CuGa2Te4 (P-42m) by r2SCAN+SOC → DOS within ~0.2 eV of E_F 0.468 states/eV per atom, relative energy vs. the Fmm2 polymorph 3.34 meV atom⁻¹